First-principles data

ordered Hf0.5Ti0.5Au [#12], +3.6% uniaxial strain along [100], other dimensions held | HISS | calculated VBM–CBM gap: 0.00 eV
NbScSr2O6 [#127] | vdW-DF2 | calculated VBM–CBM gap: 0.98 eV
PtK2F6 [#164] | DFT-PBEsol | calculated VBM–CBM gap: 2.51 eV
Mn4WTa5 [#123], at 12 GPa | DFT (r2SCAN) | calculated VBM–CBM gap: 0.00 eV
Y4SiPTeSe [Imma], C2/m order with 100% unlike pairs | TASK | calculated VBM–CBM gap: 0.00 eV
FeSeO [#14], +2.4% biaxial strain in the (100) plane | hybrid DFT (HSE06) (remark: doubtful: the k-points may have missed a band edge, or a crossing of bands) | calculated VBM–CBM gap: 3.03 eV
Sr2Ba2Sb2O [#139] | ωB97X | calculated VBM–CBM gap: 5.10 eV
VY2AsO8 [#82] | TASK | calculated VBM–CBM gap: 3.65 eV